First-principles data

Formula	Functional	Remark	Result
SiO<sub>2</sub> (101) [P4<sub>1</sub>2<sub>1</sub>2]/PtF<sub>4</sub> (100) interface	r2SCAN+rVV10	-	work of interfacial separation 2.11 J m-2; minimum interfacial distance 1.66 Å; interface dipole potential -1.36 eV
SnO (001)/NaCl (100) interface, coincidence cell 2	r2SCAN+rVV10 with HSE06 band edges	-	valence band offset E<sub>v</sub>(film) − E<sub>v</sub>(substrate) 3.32 eV; conduction band offset E<sub>c</sub>(film) − E<sub>c</sub>(substrate) -3.12 eV
Ir (111) on a Bi<sub>2</sub>GeTe<sub>4</sub> (0001) substrate	r2SCAN+rVV10 with HSE06 band edges	this method failed a lab check: a barrier's change between two metals on one substrate	p-type SBH 0.622 eV
Ge<sub>2</sub>Sb<sub>2</sub>Te<sub>5</sub> (0001)/VFeSb (110) interface	r2SCAN+rVV10 with HSE06 band edges	-	valence band offset E<sub>v</sub>(film) − E<sub>v</sub>(substrate) 0.518 eV; conduction band offset E<sub>c</sub>(film) − E<sub>c</sub>(substrate) -0.594 eV